First-principles data

Within at 0 K, r2SCAN, AlCs₂H₅ (I4mm) is found to have a maximum clamped Pockels coefficient r^S of 5.38 pm/V, a maximum n³r (clamped) of 28.1 pm/V and a clamped n³r/ε in the optimal direction (ε parallel to the applied field) of 3.72 pm/V. Zn6Ge3Se5S7 (Cm) (gap: HSE06, wavelength: 589, thickness: 500) was studied in r2SCAN with spin-orbit coupling, by independent particles and with the shift to HSE06's gap, at 589 nm, where its refractive index at 589 nm including spin-orbit coupling (for photon energies below the direct gap) equals 2.57 and its birefringence Δn at 589 nm for a photon energy below the direct gap with spin-orbit coupling included equals 0.049. Sn₃O₄ (tritin tetroxide) (C2/m) was studied in r2SCAN, of the electrons alone, where its n_max − n_min equals 0.395 and its refraction index equals 2.453. Rh₂HfLi (Fm-3m) was studied in r2SCAN, from the optical spectrum, where its plasma frequency of the conduction electrons equals 5.65 eV.